Computed values

MnBaF5 (P212121, orthorhombic); r²SCAN+U; electron effective mass m* 46.00 mₑ